Q: What does PET-OMat-S (machine-learned potential) give for WCrNi (Imma, #74) (remark: without LO-TO splitting)?
A: The ω_max(Γ) is 402 1/cm.

Task: estimate the r2SCAN meta-GGA result for CuAlF6 (P-3, #147) (-0.8% biaxial strain in the (0001) plane) (remark: doubtful).
Answer: largest on-site spin moment 1.125 μ_B